Computed values

Calculations on the gas-phase reaction SiCl(CH3)3 + Si(OH)(CH3)(OSiH3)2 → Si(CH3)(OSiH3)2(OSi(CH3)3) + HCl (second reactant: a molecular model of a silanol beside a methyl; surface modeled: a low-k organosilicate) with ωB97X-D3(BJ) yield a Si-O distance (new bond in the first product) of 1.66 Å, a Si-O Mayer bond order (new bond in the first product) of 1.05, a Hirshfeld charge on the Si at the reaction site in the first product of 0.46 e, a H-Cl distance (new bond in the second product) of 1.28 Å and a H-Cl Mayer bond order (new bond in the second product) of 0.99.
With PBE0-D3(BJ)//ωB97X-D3(BJ), we obtain for the gas-phase dissociation HfCp2Br → HfCpBr + Cp (remark: not checked against measurements; a ground state's spin is unsure) a bond dissociation energy at 0 K of 4.58 eV.
With r²SCAN, we obtain for cleavage fracture on (100) planes in titanium monocarbide (TiC) (Fm-3m) (cut between atomic planes 2.16 Å apart, with Ti and C outermost on both sides) a traction (at a rigid opening of 0.15 Å) of 20.9 GPa, a traction (at a rigid opening of 0.3 Å) of 29.6 GPa, a traction (at a rigid opening of 0.45 Å) of 31.6 GPa, a traction (at a rigid opening of 0.6 Å) of 30.0 GPa, a traction (at a rigid opening of 0.8 Å) of 25.1 GPa and a traction (at a rigid opening of 1.05 Å) of 18.5 GPa.
Calculations on an adlayer of acac on the Co/Si-terminated CoSi2(110) surface (1.21 nm² cell, acac: acetylacetonate) with rev-vdW-DF2 (remark: not checked against measurements; the surface itself rearranges; at best metastable in rev-vdW-DF2; a forced packing, past saturation) yield a mean formation energy per adsorbate (5.8 per nm², against CH4(g), H2O(g) and H2(g)) of 5.50 eV.
With GGA-PBEsol, we obtain for the band of the rock of CH3 bonded to N (the 3rd highest in wavenumber of 3 such; 6 modes per cell) at the reacting site after the step O-H* + Hf(NMe2)4 → O-Hf(NMe2)3* + HNMe2 on Ge(100)-(2×1) surface made up of H–Ge–Ge–OH dimers with all OH groups on one side of the row (1.3 nm² cell) (remark: not checked against measurements; the product may have lower forms) an infrared intensity (per cell, field normal to the surface) of 5.3 km/mol.
Calculations on TaO(OH)3(H2O)2 + C4H6O6 = Ta(C4H4O6)(OH)3(H2O) + 2 H2O (aqueous) (ligand, in any protonation state: L-tartrate) with r2SCAN-D4/SMD//B3LYP-D4 with 12 explicit outer waters (remark: not checked against measurements, and ωB97M-V/SMD's mean absolute error on binding constants is 1.8 log units) yield a log10 of the equilibrium constant at 25 °C of 6.4.
Calculations on the bcc Mo(110) / Al-terminated Cmmm Al2Ti(001) junction (listed from the bottom up, matched at 14:4 surface cells, strained by up to 2.4%, each crystal's close-packed rows turned from the last one's by 5°) with PBEsol + Landauer transport (remark: the same calculation in r2SCAN missed its lab check on sharp joins of pure metals; an idealized interface) yield a specific resistance of 3.67 fΩ m², a mean electron reflection probability (incident from the lower Mo) of 85.2 %, a mean electron reflection probability (incident from the upper Al2Ti) of 46.7 % and a Landauer conductance per area of 0.1794 ×10¹⁵ S/m².
Calculations on the gas-phase reaction AlEt3 → AlHEt2 + C2H4 with transition-state theory on PBE0-D3(BJ) (remark: not checked against measurements; the saddle lies below the separated products) yield a log10 of the high-pressure rate constant in s⁻¹ (200 °C) of -0.8, a log10 of the high-pressure rate constant in s⁻¹ (300 °C) of 1.6 and a log10 of the high-pressure rate constant in s⁻¹ (400 °C) of 3.3.
Calculations on an O atom (bonded to 3 In and 1 Ga; 3.94 Å from the defect) at interstitial H (charge +1; as a hydroxyl; nearest metals Ga at 2.5 Å, Zn at 2.5 Å, Zn at 2.6 Å, Zn at 2.7 Å and In at 2.8 Å) in amorphous In-Ga-Zn oxide (In:Ga:Zn = 1:1:4) with r²SCAN (remark: such values missed their lab check; a learned potential made the glass) yield a quadrupole coupling C_Q of ¹⁷O of 2.11 MHz and a field-gradient asymmetry η of 0.64.
Calculations on gaseous BH(NMe2) (name: (dimethylamido)hydridoboron) with ωB97M-V//ωB97X-D3(BJ) yield a B 2p share of the orbital emptied by vertical ionization of 65 %, a B 2s share of the orbital emptied by vertical ionization of 18 %, a H 1s share of the orbital emptied by vertical ionization of 5 %, a share of the orbital emptied by vertical ionization that lies outside the free atoms' occupied shells of 6 % and a root-mean-square radius of the orbital emptied by vertical ionization of 1.4 Å.
With RPBE + a Boltzmann size-effect model, we obtain for L12 ZrIr3 (Pm-3m) (averaged over orientations, single crystal with fully diffuse surfaces) (remark: not checked against measurements; its bulk resistivity comes from a calculation that missed its lab check) a square-wire resistivity at 295 K (5 nm wide) of 28.1 μΩ cm, a square-wire resistivity at 295 K (10 nm wide) of 19.7 μΩ cm, a square-wire resistivity at 295 K (20 nm wide) of 15.3 μΩ cm and a square-wire resistivity at 295 K (50 nm wide) of 12.7 μΩ cm.
Calculations on the reaction ethanedithiol → C2H5S2* + H* (by S-H scission; ethanedithiol = 1,2-ethanedithiol) on bare (110) face of tungsten (1.13 nm² cell) with rev-vdW-DF2//r2SCAN+rVV10 (remark: not checked against measurements) yield a reaction energy (from the separated reactants to the adsorbed products) of -4.23 eV.
Calculations on gaseous AlHMe2⁻ (doublet, anion of: hydridodimethylaluminium (DMAH)) with ωB97X-D3(BJ) (remark: the ion is at best metastable) yield a Hirshfeld charge on the Al atom of -0.03 e, a Hirshfeld charge on the lone H on the central Al of -0.24 e, a Hirshfeld charge on each methyl ligand of -0.36 e, a Hirshfeld spin population on the Al atom of 0.79, a Hirshfeld spin population on the lone H on the central Al of 0.04 and a Hirshfeld spin population on each methyl ligand of 0.08.
Calculations on a phosphorus–phosphorus defect pair (P_Si–P_Si) in β-silicon nitride (in its lowest form at each charge) with HSE (remark: not checked against measurements) yield a change in formation energy at a hydrostatic volume change of -1.5% (charge 0) of -43 meV, a change in formation energy at a hydrostatic volume change of +1.5% (charge 0) of 30 meV, a change in formation energy at -2% biaxial strain in the (001) plane (charge 0) of 124 meV, a change in formation energy at +2% biaxial strain in the (001) plane (charge 0) of -226 meV, a change in formation energy at -1% strain under uniaxial stress along [100] in the most favourable orientation (charge 0) of -17 meV and a change in formation energy at +1% strain under uniaxial stress along [100] in the most favourable orientation (charge 0) of -45 meV.
Calculations on a C atom (bonded to H and 2 C, and to Al of the surface) of intact adsorbed ZrCp(NMe2)3 on pristine (0001) facet of α-phase Al2O3 (coverage 0.73 per nm²) with PBEsol ΔSCF on r2SCAN+rVV10 geometries (remark: its lab check passed, but had no case like this; partly dissociated, with a bond stretched by over 18%; at best metastable, as a reacted form is lower) yield a core-level C 1s binding energy (from the vacuum level of the adsorbate-free surface, calibrated to one measured line) of 289.43 eV.
With r2SCAN+rVV10, we obtain for the band of the symmetric Si-C stretch of CH3 bonded to Si (one mode per cell) at the reacting site after the step O-H* + SiMe3Cl → O-SiMe3* + HCl on hydroxylated (-111) face of monoclinic-phase HfO2 with singly coordinated OH at 2.3 nm⁻² and bridging OH at 2.3 nm⁻² (1.3 nm² cell) (remark: the product may have lower forms) a mean length of the stretching bonds of 1.872 Å and a Cartesian force constant between the bond's two atoms (along the bond) of 14.4 eV/Å².
With PBEsol (partly with r2SCAN force constants) + T-matrix and Boltzmann transport, we obtain for a gold dopant on an indium site (Au_In) in c-indium(III) oxide (S6-symmetric In site, charge +2, no free-carrier scattering, 1e20 defects/cm³) (remark: the same calculation in r2SCAN missed its lab check on dopants that give free carriers) a mean phonon-defect scattering rate from the mass change alone (0.5 THz) of 0.0090 ns⁻¹, a mean phonon-defect scattering rate from the mass change alone (1 THz) of 0.17 ns⁻¹, a mean phonon-defect scattering rate from the mass change alone (1.5 THz) of 1.2 ns⁻¹, a mean phonon-defect scattering rate from the mass change alone (2 THz) of 7.2 ns⁻¹, a mean phonon-defect scattering rate from the mass change alone (3 THz) of 30 ns⁻¹ and a mean phonon-defect scattering rate from the mass change alone (4 THz) of 27 ns⁻¹.
Calculations on zirconium-doped tetragonal HfO2 (P42/nmc) at 50% cation substitution, dopants stacked in consecutive adjacent cation planes normal to the polar structure's b axis (stress-free, Hf16Zr16O64 cell) with HSE06 on r2SCAN+rVV10 geometries (remark: not checked against measurements) yield a highest filled level relative to the polar Pca21 phase's (aligned at the anions) of -0.20 eV and a lowest empty level relative to the polar Pca21 phase's (aligned at the anions) of -0.05 eV.
Calculations on the gas-phase ion-pair formation e⁻ + SeMe(CF3) → Se(CF3)⁻ + CH3⁺ + e⁻ with PBE0-D3(BJ)//ωB97X-D3(BJ) (remark: not checked against measurements) yield a thermochemical threshold energy at 0 K of 9.93 eV.
Calculations on the reaction butanal → C4H7O* + H* (by C-H scission, with the H going to the surface's N) on clean TiN (100) facet (1.16 nm² cell) with RPBE//r2SCAN+rVV10 (remark: not checked against measurements) yield a reaction energy (from the separated reactants to the adsorbed products) of 0.47 eV.
With r²SCAN, we obtain for an O atom (bonded to 2 Ga and 2 Zn; 3.60 Å from the defect) at an O vacancy holding one H (charge -1; as H on metal; the missing O was bonded to 1 In, 1 Ga and 2 Zn; nearest metals Zn at 1.8 Å, In at 2.0 Å, Ga at 2.2 Å, Zn at 2.3 Å and In at 3.4 Å) in a-InGaZnO4 (cooling rate 270 K/ps) (remark: not checked against measurements; a learned potential made the glass; it may ionize in a larger cell; metals trap two of the electrons, and in HSE06 such forms are almost never as stable as charge +1; includes a lasting rearrangement of the glass; without the cell's charged background, about 0.2 eV higher per unit of positive charge; with the core hole its sign may differ) an initial-state O 1s binding-energy shift (relative to its element's mean in the defect-free film) of 0.06 eV and an initial-state O 1s binding-energy shift (relative to the same atom without the defect) of -0.18 eV.
Calculations on Cu(iPr-amd) adsorbed on Al-terminated θ-CuAl2(001) (iPr-amd: N,N'-diisopropylacetamidinate) with r2SCAN+rVV10//rev-vdW-DF2 (remark: the same calculation in rev-vdW-DF2 missed its lab check on binding energies) yield a harmonic free energy of adsorption at 10 Pa (200 °C) of -3.06 eV, a harmonic free energy of adsorption at 10 Pa (300 °C) of -2.74 eV and a harmonic free energy of adsorption at 10 Pa (400 °C) of -2.42 eV.
With r²SCAN, we obtain for one excess H2O in molecular or dissociated (2 OH) form in a-InGaZnO (In/Ga/Zn = 5/1/6) (charge 0, as two hydroxyls, with O bonded to In at 2.16 Å, In at 2.23 Å, Zn at 2.42 Å, and O bonded to In at 2.17 Å, Zn at 2.19 Å, In at 2.25 Å) (remark: a learned potential made the glass) a highest harmonic wavenumber of the defect's atoms, with the host held of 3526 cm-1 and a mean Bader charge of that O of -1.28 e.
With r2SCAN+rVV10//rev-vdW-DF2, we obtain for SiC on Al-terminated Al3Ta(110) (remark: the same calculation in rev-vdW-DF2 missed its lab check) a formation energy (against CH4(g), SiH4(g) and H2(g)) of 2.01 eV.
Calculations on CH2CHCCH adsorbed on Ru(10-11) with r2SCAN+rVV10//rev-vdW-DF2 (remark: the same calculation in rev-vdW-DF2 missed its lab check on binding energies) yield a harmonic free energy of adsorption at 10 Pa (200 °C) of -3.26 eV, a harmonic free energy of adsorption at 10 Pa (300 °C) of -2.96 eV and a harmonic free energy of adsorption at 10 Pa (400 °C) of -2.66 eV.
Calculations on the gas-phase oxygen transfer Rh(acac) + N2O → RhO(acac) + N2 (acac: acetylacetonate) with ωB97X-D3(BJ) yield a Rh-O distance (new bond in the first product) of 1.69 Å, a Rh-O Mayer bond order (new bond in the first product) of 1.81 and a Hirshfeld charge on the Rh in the first product of 0.52 e.
Calculations on Ta(NtBu)(NEt2)3 adsorbed on hydroxylated anatase TiO2(001), with 4.7 terminal OH per nm² (coverage 0.39 per nm², intact) with r2SCAN+rVV10 (remark: the real surface's reconstruction is left out; at best metastable, as a reacted form is lower in r2SCAN+rVV10) yield a shortest hydrogen bond (O-H···N, from the surface's H to the acceptor) of 1.74 Å, a largest change in Ta-N bond length on adsorption of 0.041 Å and a largest change in C-N bond length on adsorption of 0.028 Å.
With GGA-PBEsol, we obtain for Mo substituting for Si at the (110) twin boundary in MnP-type NiSi (one solute atom per 0.68 nm²) (remark: not checked against measurements; the fracture surfaces are metastable) a Rice-Wang change in the work of separation per solute atom (negative if embrittling) (solute left where the cleavage finds it) of 0.27 eV.
Calculations on the gas-phase reaction SiMe3(OMe) + HF → SiMe2F(OMe) + CH4 with transition-state theory on PBE0-D3(BJ) (remark: not checked against measurements; the barrier from the reactants' complex may be much higher) yield a log10 of the rate per molecule in s⁻¹ under 100 Pa of the co-reactant (200 °C) of -11.3, a log10 of the rate per molecule in s⁻¹ under 100 Pa of the co-reactant (300 °C) of -8.9 and a log10 of the rate per molecule in s⁻¹ under 100 Pa of the co-reactant (400 °C) of -7.2.
Calculations on polar orthorhombic (Pca21) ZrO2 (clamped to the polar phase's (111) plane at -1% biaxial strain, in its own lowest orientation) with r²SCAN (remark: not checked against measurements) yield an energy relative to the polar Pca21 film of 0.0 meV per formula unit.
Calculations on the reaction Al(acac)3* → Al vacancy + Al(acac)3(g) at a top Al atom (originally bonded to 5 F) on amorphous AlF3 (1.39 nm² cell) with rev-vdW-DF2//r2SCAN+rVV10 (remark: not checked against measurements; a state may be metastable; crowded by its periodic images; one site of one small amorphous model) yield a desorption energy of the etch product of 2.81 eV.
Calculations on a Ga atom (bonded to 4 O; 2.87 Å from the defect) at an O vacancy holding one H (charge +1; as H on metal; the missing O was bonded to 1 In, 2 Ga and 1 Zn; nearest metals Zn at 1.9 Å, In at 2.0 Å, Ga at 2.4 Å, Ga at 2.9 Å and Ga at 3.2 Å) in amorphous oxide with a metal composition of In:Ga:Zn = 1:2:1 with LAK on r2SCAN geometries (remark: such values missed their lab check; a learned potential made the glass; includes a lasting rearrangement of the glass) yield a quadrupole coupling C_Q of ⁷¹Ga of 17.9 MHz.